Q: What does PBEsol ΔSCF on r2SCAN+rVV10 geometries give for a surface W atom (bonded to 2 O and 10 W; 1.1 Å below the surface's top heavy atom; one of 8 alike) of W(110)-(2×1)-O (θ = 1/2, 3-fold hollow sites) (remark: its lab check passed, but had no case like this)?
A: The W 4f7/2 binding energy (referenced to the Fermi level, calibrated to one measured line) is 31.71 eV and the tungsten 4f7/2 core-electron binding energy shift (ΔCEBE) from the same level in the substrate is 0.32 eV.